When P-43m Cu3TaTe4(110) covered by P-4m2 HgCdTe2(100) [zincblende (110)] is calculated with r2SCAN+rVV10, the W_sep is 0.51 J/m², the shortest nearest-neighbor distance across the interface is 2.48 Å and the interface dipole potential step ΔV is 0.25 eV.

When HfSi2(101) with a Zn(0001) overlayer is calculated with r2SCAN+rVV10, the W_sep is 1.67 J/m², the angle of contact is 0 deg and the interfacial spacing d is 1.70 Å.

We ran r2SCAN+rVV10 on Cmcm Ta3N5(001) covered by Pnma Ni2Ge(001) (remark: this method failed a lab check: work of separation) and found that its W_sep is 2.82 J/m².

When a Nb(110) contact to MoSe2 monolayer is calculated with r2SCAN+rVV10, the unrelaxed work of separation W_sep is 1.724 J/m², the height of the monolayer above the substrate surface is 2.378 Å, the work function Φ of the contact is 4.611 eV and the vacuum-level shift ΔE_vac upon sheet adsorption is -0.114 eV.

We ran r2SCAN+rVV10 on Fm-3m CaS(100) covered by Pmn2_1 Cu2CdGeS4(010) and found that its W_sep is 0.44 J/m², its shortest nearest-neighbor distance across the interface is 2.20 Å and its interface dipole potential step ΔV is 1.12 eV.

We ran r2SCAN+rVV10 on Rh(001) on YPO4(100) (zircon structure) (remark: this method failed a lab check: a work of adhesion's change between two substrates) and found that its W_sep is 1.00 J/m², its interfacial work of adhesion (bounded above by 2γ of the metal) is 1.00 J/m² and its angle of contact is 132 deg.

When a crystalline MoTi electrode on a-Al2O3, with 2 interfacial O atoms per nm² is calculated with r2SCAN with HSE06 band edges (remark: a learned potential made the glass; doubtful), the Schottky barrier height for holes is 4.101 eV.

When a Sr3Sn electrode on a-SiO2 is calculated with r2SCAN (remark: a learned potential made the glass), the eWF is 2.781 eV and the Φm,vac (separated metal slab) is 2.534 eV.

We ran r2SCAN+rVV10 on I4/mmm In(001) covered by R-3 Mo3Te4(10-11) and found that its W_sep is 0.85 J/m², its shortest nearest-neighbor distance across the interface is 2.99 Å and its contact potential is 0.99 eV.

We ran r2SCAN+rVV10 on SrF2(110) with a W(110) overlayer (remark: this method failed a lab check: a work of adhesion's change between two substrates) and found that its W_sep is 0.58 J/m², its interfacial work of adhesion (bounded above by 2γ of the metal) is 0.58 J/m² and its angle of contact is 148 deg.

When a NbS2 contact to PtTe2 monolayer is calculated with r2SCAN+rVV10, the unrelaxed work of separation W_sep is 0.406 J/m², the height of the monolayer above the substrate surface is 3.079 Å, the work function Φ of the contact is 6.283 eV and the vacuum-level shift ΔE_vac upon sheet adsorption is -1.432 eV.

When R-3m KHoS2(10-14) covered by P6_3mc AlN(11-20) is calculated with r2SCAN+rVV10, the W_sep is 0.88 J/m², the shortest nearest-neighbor distance across the interface is 2.32 Å and the interface dipole potential step ΔV is 0.84 eV.

When a crystalline MoV electrode on a-HfO2, with 4.5 interfacial O atoms per nm² is calculated with r2SCAN with HSE06 band edges (remark: a learned potential made the glass; doubtful), the Schottky barrier height for holes is 3.91 eV.

We ran r2SCAN with HSE06 band edges on CoSn2 on AlGaN2(0001) (remark: this method failed its lab check) and found that its Schottky barrier height for electrons is 1.33 eV and its Schottky barrier height for holes is 2.85 eV.

We ran r2SCAN+rVV10 on F-43m GaP(110) covered by F-43m ZnSe(110) and found that its W_sep is 1.56 J/m², its distance between the closest film and substrate atoms is 2.30 Å and its interfacial dipole shift is -0.08 eV.

We ran r2SCAN on a Mo3V electrode on a-Al2O3 (remark: a learned potential made the glass; this method failed a lab check: effective work function on HfO₂) and found that its eWF is 4.016 eV.

We ran r2SCAN+rVV10 on La2SiO5(−101) with a Pt(001) overlayer (remark: this method failed a lab check: a work of adhesion's change between two substrates) and found that its W_sep is 1.21 J/m², its interfacial work of adhesion (bounded above by 2γ of the metal) is 1.21 J/m² and its angle of contact is 121 deg.

When P63/mmc MoSe2(0001) on Pmc21 AlInN2(100) [wurtzite (11-20)] is calculated with r2SCAN+rVV10, the W_sep is 0.46 J/m², the shortest nearest-neighbor distance across the interface is 3.03 Å and the interface dipole potential step ΔV is -0.14 eV.

We ran r2SCAN on a crystalline Ru3Re electrode on a-HfO2, with 7 interfacial O atoms per nm² (remark: a learned potential made the glass; this method failed its lab check) and found that its eWF is 5.320 eV.

We ran r2SCAN+rVV10 with HSE06 band edges on Pnma PtSi(011) on I-42d AgAlTe2(110) (remark: this method failed a lab check: a barrier's change between two metals on one substrate) and found that its Schottky barrier height for electrons is 1.10 eV and its Schottky barrier height for holes is 0.86 eV.

When a-Nb0.9Ti0.1O2.45/SiGe is calculated with r2SCAN with hybrid band edges (remark: a learned potential made the glass; this method failed its lab check), the CBO (Nb0.9Ti0.1O2.45 relative to SiGe) is 0.386 eV and the VBO (SiGe relative to Nb0.9Ti0.1O2.45) is 4.137 eV.

When Mo2N(001) with an Os(0001) overlayer is calculated with r2SCAN+rVV10, the W_sep is 4.27 J/m², the interfacial work of adhesion (bounded above by 2γ of the metal) is 4.27 J/m², the angle of contact is 80 deg and the interfacial spacing d is 2.20 Å.

When P63/mmc Nb2AlC(0001) on R-3 Y6WO12(11-20) is calculated with r2SCAN+rVV10, the shortest nearest-neighbor distance across the interface is 2.12 Å and the interface dipole potential step ΔV is 3.83 eV.

We ran r2SCAN+rVV10 with HSE06 band edges on P4_2/mnm MoO2(100) on a P2/c ZnWO4(010) substrate (remark: this method failed a lab check: a barrier's change between two metals on one substrate) and found that its Schottky barrier height for electrons is 0.67 eV and its Schottky barrier height for holes is 3.67 eV.